Computed values

According to r2SCAN ΔSCF on r2SCAN+rVV10 geometries, a Cl atom (bonded to Hf, and to Si of the surface; Cl-Hf 2.69 Å, Cl-surface Si 2.26 Å) of intact adsorbed HfCp2Cl2 on dehydrated amorphous SiO₂ surface exposing strained silicon atoms and bearing 1.4 free OH groups per square nanometer (coverage 0.69 per nm²) (remark: not checked against measurements; one small patch, and a learned potential made the glass; the surface is metastable, as it has a lower form) has a core-level Cl 2p3/2 binding-energy shift (relative to Cl bonded to Hf in gaseous HfCp2Cl2) of 1.40 eV, an initial-state part of the Cl 2p3/2 shift (relative to Cl bonded to Hf in gaseous HfCp2Cl2) of 2.08 eV and a final-state (screening) part of the Cl 2p3/2 shift (relative to Cl bonded to Hf in gaseous HfCp2Cl2) of -0.68 eV.
According to DD-PBE0 on HSE06 geometries, the Fe_Ga-S_O associate in monoclinic Ga₂O₃ (charge +2, spin 5/2, on the O site with 3 Ga at a mean 1.91 Å and the Ga site with 6 O at a mean 2.00 Å, about C1 symmetry, nucleus: S with 1 O at 1.67 Å, 2 Ga at 2.25 to 2.37 Å and 1 Fe at 2.63 Å, part of the defect, 2.63 Å from the atom with the most spin) has a quadrupole coupling eQVzz/h of ³³S of -55.2 MHz and a net spin on the atom (in its Voronoi cell) of 0.050 electrons.
At the ωB97M-V//ωB97X-D3(BJ) level, the pre-reactive complex in the gas-phase reaction of InF₃ with (CH₃)₃CNH₂ forming In((CH₃)₃CNH)F₂ and HF (singlet) (remark: not checked against measurements) shows an enthalpy at 298 K relative to the separated reactants of -165.7 kJ/mol.
According to r2SCAN+rVV10, the reaction SnH2* → Sn* + H2(g) (elimination from an adsorbed fragment; the group's H leaves with one of its own H atoms) bridging neighbouring atoms of two dimers in one row (Ge and Ge) on Ge(001)-(2×1):H surface, apart from the reacting sites (2.56 nm² cell) (remark: not checked against measurements) has an activation barrier of 1.56 eV and a reverse barrier (from the adsorbed products) of 1.15 eV.
At the optB88-vdW//rev-vdW-DF2 level, the dissociation of adsorbed MoOCl₃ into adsorbed MoOCl₂ and Cl on Si-precovered Mo(110) (10.7 Si atoms per nm²) (1.12 nm² cell) (remark: the same calculation in rev-vdW-DF2 missed its lab check on clean surfaces' barriers) shows an energy of the transition state relative to the gas-phase reactant of -2.13 eV and an energy of the transition state less that on the clean surface, both relative to the gas of 2.97 eV.
According to r2SCAN+rVV10 on r2SCAN geometries, a-SiOₓ with x = 1.5 and one extra Ir atom (charge 0, mean over cells' lowest sites) (remark: not checked against measurements; the glass is a bond-switching model) has a solution energy (against bulk Ir) of 1.17 eV and a solution energy (against a free Ir atom) of -6.40 eV.
According to r2SCAN molecular dynamics, the recoil ejection of Br from the surface of aminated monoclinic HfO2(001), with 3.8 bridging NH2 and 3.8 bridging OH per nm², then modified (NH2 replaced by Br: 2.8 per nm²) (kick along the outward normal to the Br atom, which has 2 Br-Hf bonds to the surface and lies 0.15 Å below the highest atom, 1.06 nm² cell at 0 K, one trajectory after a recoil of 5.984 eV) has a gain in potential energy (at 14.8 fs) of 0.56 eV, a gain in potential energy (at 28.3 fs) of 1.25 eV, a gain in potential energy (at 43.3 fs) of 1.82 eV, a gain in potential energy (at 61.3 fs) of 2.34 eV, a gain in potential energy (at 79.3 fs) of 2.82 eV and a gain in potential energy (at 98.8 fs) of 3.29 eV.
According to HSE06 ΔSCF on r2SCAN+rVV10 geometries, an O atom (in ClMoO2; bonded to Mo, and to Y of the surface) of reacted MoO2Cl2 (split into ClMoO2 (on O and Y) and Cl (on Y)) on hydroxylated bixbyite Y2O3(111), with 3.1 bridging OH per nm² (coverage 0.52 per nm²) (remark: not checked against measurements; other products may be lower) has a core-level O 1s binding-energy shift (relative to O bonded to Mo in gaseous MoO2Cl2) of -4.28 eV.
At the r2SCAN ΔSCF on r2SCAN+rVV10 geometries level, a Cl atom (bonded to Si of the surface; one of 2 alike) of reacted SiCl4 (split into Cl2Si (on N) and 2 × Cl (on Si)) on clean β-Si₃N₄(101̄0) surface (coverage 0.76 per nm²) (remark: not checked against measurements; other products may be lower) shows a core-level Cl 2p3/2 binding-energy shift (relative to Cl bonded to Si in gaseous SiCl4) of -1.45 eV, an initial-state part of the Cl 2p3/2 shift (relative to Cl bonded to Si in gaseous SiCl4) of -0.34 eV and a final-state (screening) part of the Cl 2p3/2 shift (relative to Cl bonded to Si in gaseous SiCl4) of -1.11 eV.
At the HSE06 (relaxed in HSE06) level, F on O's site in amorphous InGaZnO4 (mean over sites) (remark: a learned potential made the glass; not checked against measurements; some of the neutral vacancies are shallow in r2SCAN, and may ionise in a larger cell) shows a Fermi level, counted upwards from the conduction band minimum, at which the ion takes two electrons and parts into a neutral O vacancy and a distant ion (charge +1) of 0.53 eV.
According to optB88-vdW on rev-vdW-DF2 geometries, an ordered monolayer of the alcohol C12H26O (R-OH → RO* + H*, R = dodecyl, H* on a surface anion) on bare wurtzite ZnO(10-10) (remark: not checked against measurements; a small difference, which magnifies errors; at one density or more, protons moved, so the layer isn't quite the equation's product) has a reaction energy per added molecule (on going from 2.98 to 3.98 per nm², negative if favourable) of -2.9 eV and a reaction energy per added molecule (on going from 3.98 to 4.47 per nm², negative if favourable) of -2.5 eV.
At the r2SCAN+rVV10 level, a single oxygen atom on a suspended single-layer 1H-MoS₂ membrane with one sulfur atom missing from its upper side (where it lands from above) shows a harmonic wavenumber of the guest with the sheet held still (highest mode) of 531 cm-1, a harmonic wavenumber of the guest with the sheet held still (2nd highest mode) of 481 cm-1 and a harmonic wavenumber of the guest with the sheet held still (3rd highest mode) of 475 cm-1.